Compound & Symmetry & Theory & Result \\
\hline
Ni3O4 & Cmmm & DFT (r2SCAN) & volume 9.8 Å³ per atom \\
NaMgAlIrO6 & P312 & r2SCAN+rVV10 & bulk modulus 65 GPa \\